DFT results

* amorphous SiO2 with 4.1 OH per nm², N atom (in a molecule with no bond to the surface; bonded to H and 2 C) of intact adsorbed imidazole, coverage 0.69 per nm²: HSE06 ΔSCF on r2SCAN+rVV10 geometries (remark: its lab check passed, but had no case like this; one small patch, and a learned potential made the glass; the surface is metastable, as it has a lower form) core-level N 1s binding energy (from the vacuum level of the adsorbate-free surface, calibrated to one measured line) 406.51 eV
* underdense amorphous InGaZnO4 of density 4.75 g/cm³, Zn atom (bonded to 4 O at 1.93 to 2.07 Å), sample 3, generated by quenching, no defect introduced: LAK on r2SCAN geometries (remark: such values missed their lab check; a learned potential made the glass) quadrupole coupling C_Q of ⁶⁷Zn 18.4 MHz
* rutile TiO2 with 2 Al for Ti and 1 O vacancy in 8 formula units, lowest arrangement found, (101) film at +2% biaxial strain, space group P1: DFT (PBEsol) (remark: not checked against measurements) lowest zone-center optical phonon (23-atom cell, no LO-TO splitting) 85 cm-1, highest zone-center optical phonon (23-atom cell, no LO-TO splitting) 838 cm-1
* the reaction H2* + I* → HI* + H* on Si-terminated hexagonal MoSi2(10-11): harmonic transition-state theory on r2SCAN+rVV10//rev-vdW-DF2 (remark: the same calculation in rev-vdW-DF2 missed its lab check on barriers; DFT didn't follow the whole path) log10 of the backward rate constant in s⁻¹ (300 °C, per site at unit coverages) 9.6
* gaseous HCN, name: hydrogen cyanide: binary-encounter-Bethe (BEB) theory on Hartree-Fock orbitals with an ωB97M-V threshold (remark: not checked against measurements) electron-impact ionization rate coefficient (Maxwellian electrons, kT = 2 eV) 2.3e-17 m³/s, electron-impact ionization rate coefficient (Maxwellian electrons, kT = 3 eV) 3.1e-16 m³/s, electron-impact ionization rate coefficient (Maxwellian electrons, kT = 5 eV) 2.9e-15 m³/s, electron-impact ionization rate coefficient (Maxwellian electrons, kT = 10 eV) 1.9e-14 m³/s
* AlMe2Cl adsorbed on hydroxylated α-Al2O3(0001), with 5.1 terminal OH and 5.1 bridging OH per nm², molecular adsorption, coverage 0.73 nm⁻²: r2SCAN+rVV10 (remark: not checked against measurements) adsorption energy (against half a free [AlMe2Cl]2 molecule) -1.17 eV
* a-Ga-Zn-O (Ga:Zn = 5:1) containing an F_i defect, site of a twofold-coordinated fluoride anion at charge -1, F–Ga distances of 1.96 and 2.00 Å, Fermi energy at the conduction band edge, with respect to ½F2: HISS (remark: a learned potential made the glass; not checked against measurements; one site in one model) formation energy (charge -1) -4.09 eV
* bare Ru(0001), ordered monolayer of the phosphonic acid C4H11O3P (R-PO(OH)2 → RPO3H* + ½ H2, R = butyl), 4.54 molecules per nm², 2 per cell: optB88-vdW on rev-vdW-DF2 geometries (remark: not checked against measurements) reaction energy per molecule (from the uncoated surface and the gas, negative if favourable) -2.55 eV
* bare (100)-oriented silicon surface with asymmetric dimers in a primitive (2×2) pattern, surface Si atom (bonded to 3 Si, and to S of the adsorbate; 0.3 Å below the adsorbate-free surface's top heavy atom) beside reacted SOCl2 (split into OS (on Si) and 2 × Cl (on Si)), adsorption density 0.85 nm⁻²: r2SCAN+rVV10 (remark: other products may be lower) shortest bond length Si-Si 2.33 Å, longest bond length Si-Si 2.42 Å, bond length Si-S (to the adsorbate) 2.20 Å
* gas-phase reaction WF4 + H2 → WHF3 + HF: transition-state theory on PBE0-D3(BJ) (remark: not checked against measurements; the products need a change of spin; oxidative addition wasn't searched) log10 of the rate per molecule in s⁻¹ under 100 Pa of the co-reactant (200 °C) -8.8, log10 of the rate per molecule in s⁻¹ under 100 Pa of the co-reactant (300 °C) -6.5, log10 of the rate per molecule in s⁻¹ under 100 Pa of the co-reactant (400 °C) -4.9
* gas-phase dissociative ionization e⁻ + MoMeCl2 → MoMeCl + Cl⁺ + 2 e⁻: r2SCAN-D4//ωB97X-D3(BJ) (remark: not checked against measurements) thermochemical threshold energy at 0 K 17.15 eV
* an isolated pair of neutral Co and Ir atoms, lowest electronic state found, relative to the separate atoms: scalar-relativistic Hartree-Fock (remark: not checked against measurements) interaction energy (0.35 Å apart) 7433.0 eV, interaction energy (0.4 Å apart) 5019.0 eV, interaction energy (0.45 Å apart) 3510.5 eV, interaction energy (0.5 Å apart) 2523.2 eV, interaction energy (0.6 Å apart) 1352.0 eV, interaction energy (0.7 Å apart) 732.6 eV
* Mg/Ta co-substituted anatase TiO2 with 1 Mg and 2 Ta on the Ti sublattice per 16 f.u., lowest-energy config. found, stress = 0, SG P-4m2, ideal anatase axes, a ≤ b: r2SCAN+rVV10 (remark: this method missed its lab check) soft-mode frequency along a 250 cm-1, soft-mode frequency along b 250 cm-1, soft-mode frequency along c 325 cm-1, soft-mode share of the ionic permittivity along a 0.46, soft-mode share of the ionic permittivity along b 0.46, soft-mode share of the ionic permittivity along c 0.52
* one Ir atom on a free-standing 1H-MoS2 sheet with a MoS3 vacancy complex cut from the top side, three S neighbours of the missing Mo being absent, at the site where it settles coming from above, 77 atoms per repeat unit of the sheet: HSE06+rVV10 on r2SCAN+rVV10 geometries highest filled level relative to the vacuum (on the atom's side) -6.07 eV, lowest empty level relative to the vacuum (on the atom's side) -5.24 eV
* gaseous Co(C6H10O)(C5H5) (C6H10O has SMILES C=CCOCC=C), from the crystal with space group P21/c, 4 formula units per primitive cell: rev-vdW-DF2 dipole moment 2.04 D, mean Co-C bond length 2.052 Å
* an interstitial O2 molecule in amorphous In-Ga-Zn oxide (In:Ga:Zn = 2:1:1), at a site beside a void where it rests at charge 0 as a triplet O2 molecule, with O bonded to no metal, and O bonded to Zn at 2.49 Å, Fermi level at the conduction band minimum, against O2 gas: HSE06 (relaxed in HSE06) (remark: a learned potential made the glass; not checked against measurements, and a related check on crystals missed; without dispersion; one site in one model) formation energy (charge 0) 1.28 eV, formation energy (charge -1) 0.62 eV, formation energy (charge -2) 0.35 eV